Computed values

orthorhombic CoIr₃Ru₂ [Amm2], uniaxial strain ∥ [100]: +1% by DFT-PBEsol -> density of states within about 0.2 eV of the Fermi energy 1.107 states/eV per atom, spin polarization around the Fermi energy 3.36 %, maximum local spin moment 0.874 Bohr magnetons, energy relative to the unstrained structure 2.220 meV atom⁻¹, σ (uniaxial, tension positive) 5.320 GPa